Computed values

| crystal | system | method | remark | result |
|---|---|---|---|---|
| Ni(100) (FM state) with Mg on one Ni site 1.7 Å deep | - | rev-vdW-DF2 | this method missed its lab check on pure metals | reaction energy for substituting Mg for Ni, consuming solid Mg and forming ferromagnetic solid Ni -0.15 eV; segregation energy relative to the equivalent site 5.2 Å below the surface (negative if this site is favored) 0.04 eV |
| substitutional Ir at the Ti site 1.1 Å below the Si/Ti-terminated Ti$_5$Si$_3$(0001) surface | - | RPBE on rescaled rev-vdW-DF2 geometries | the same calculation in rev-vdW-DF2 missed its lab check on pure metals | Ir-for-Ti substitution energy vs. solid iridium and titanium -0.39 eV; segregation energy relative to the equivalent site 3.8 Å below the surface (negative if this site is favored) -0.14 eV |
| substitutional Ru on the Al site 2.1 Å beneath the Al/Ru-terminated (110) surface of RuAl | - | BEEF-vdW on rescaled rev-vdW-DF2 geometries | the same calculation in rev-vdW-DF2 missed its lab check on pure metals; magnetic, but relaxed without spin | Ru-for-Al substitution energy vs. solid ruthenium and aluminum 2.21 eV |
| Zn-substituted C54-TiSi$_2$(131) (one Ti site, 2.8 Å below the Si/Ti-terminated surface) | a < b < c setting | RPBE on rescaled rev-vdW-DF2 geometries | the same calculation in rev-vdW-DF2 missed its lab check on pure metals | Zn-for-Ti substitution energy vs. solid zinc and titanium 3.21 eV; segregation energy relative to the equivalent site 4.6 Å below the surface (negative if this site is favored) 0.20 eV |
| Ge substituting for Mo in amorphous MoN | mean of the per-site values | PBEsol on r2SCAN geometries | not checked against measurements; a learned potential made the glass | ΔE$_{sub}$, reference: bulk Ge, bulk Mo 2.17 eV |
| Ni in place of one Si atom in the top plane of the Si/Ti-terminated TiSi(210) surface | axes b < c < a | rev-vdW-DF2 | this method missed its lab check on pure metals | energy of substituting an atom from ferromagnetic solid nickel for silicon, with the removed atom going to solid silicon 1.73 eV; segregation energy relative to the equivalent site 5.0 Å below the surface (negative if this site is favored) 0.87 eV |
| Zr substituting for Ru in amorphous Ru$_{37}$Ta$_{37}$N$_{26}$ | mean of the per-site values | RPBE on r2SCAN geometries | not checked against measurements; a learned potential made the glass; only 2 sites gave a value | ΔE$_{sub}$, reference: bulk Zr, bulk Ru -0.32 eV |
| W substituting for Ru in amorphous Ru$_{50}$Ti$_{50}$ | mean of the per-site values | DFT (r2SCAN) | not checked against measurements; a learned potential made the glass | ΔE$_{sub}$, reference: bulk W, bulk Ru 1.17 eV |
| Ag on Ta's site in amorphous Ir45Ta55 | mean over sites | DFT (r2SCAN) | not checked against measurements; a learned potential made the glass; only 2 sites gave a value | ΔE$_{sub}$, reference: bulk Ag, bulk Ta 1.74 eV |
| Ga in place of one Sc atom 4.8 Å below the Sc-terminated ScSi(010) surface | axes c < a < b | rev-vdW-DF2 | this method missed its lab check on pure metals; run without spin, though it may be magnetic | substitutional incorporation energy (Ga source: gaseous GaH$_3$ minus 3/2 H$_2$, Sc sink: crystalline Sc) 1.36 eV |
| Sn on Ru's site in amorphous Ru80P20 | mean over sites | PBEsol on r2SCAN geometries | not checked against measurements; a learned potential made the glass | ΔE$_{sub}$, reference: bulk Sn, bulk Ru 0.05 eV |
| Zr in place of one Rh atom 2.2 Å below the stepped Rh(211) surface | - | rev-vdW-DF2 | this method missed its lab check on pure metals | Zr-for-Rh substitution energy vs. solid zirconium and rhodium -2.52 eV; segregation energy relative to the equivalent site 4.5 Å below the surface (negative if this site is favored) -0.56 eV |
| one Cu atom in Ru(10-11) (substitutional site, top surface layer) | - | rev-vdW-DF2 | this method missed its lab check on pure metals | Cu-for-Ru substitution energy vs. solid copper and ruthenium -0.17 eV; segregation energy relative to the equivalent site 4.4 Å below the surface (negative if this site is favored) -1.06 eV |
| Y substituting for Nb in amorphous Ni$_{60}$Nb$_{40}$ | mean of the per-site values | RPBE on r2SCAN geometries | not checked against measurements; a learned potential made the glass; only 2 sites gave a value | ΔE$_{sub}$, reference: bulk Y, bulk Nb 0.25 eV |
| La on Zr's site in amorphous Ni50Zr50 | mean over sites | RPBE on r2SCAN geometries | not checked against measurements; a learned potential made the glass; only 2 sites gave a value | ΔE$_{sub}$, reference: bulk La, bulk Zr 0.86 eV |
| Ti in place of one Ta atom 3.3 Å below the N-terminated ε-TaN(10-11) surface | - | r2SCAN+rVV10 on rescaled rev-vdW-DF2 geometries | the same calculation in rev-vdW-DF2 missed its lab check on pure metals | Ti-for-Ta substitution energy vs. solid titanium and tantalum -0.75 eV |
| In substituting for Nb in amorphous Ni$_{60}$Nb$_{40}$ | mean of the per-site values | PBEsol on r2SCAN geometries | not checked against measurements; a learned potential made the glass; only 2 sites gave a value | ΔE$_{sub}$, reference: bulk In, bulk Nb 0.19 eV |
| Y substituting for W in amorphous W$_{39}$Si$_{23}$N$_{38}$ | mean of the per-site values | PBEsol on r2SCAN geometries | not checked against measurements; a learned potential made the glass | ΔE$_{sub}$, reference: bulk Y, bulk W -1.38 eV |
| Ni in place of one Si atom 1.9 Å below the Co/Si-terminated CoSi2(110) surface | Ni relaxes off the site | rev-vdW-DF2 | this method missed its lab check on pure metals | energy of substituting an atom from ferromagnetic solid nickel for silicon, with the removed atom going to solid silicon 0.88 eV; segregation energy relative to the equivalent site 3.8 Å below the surface (negative if this site is favored) -0.07 eV |